ordered MoTe₁.₅Se₀.₅ (Pm, #6); r²SCAN+rVV10; G-modulus 22 GPa; Young's modulus E 55 GPa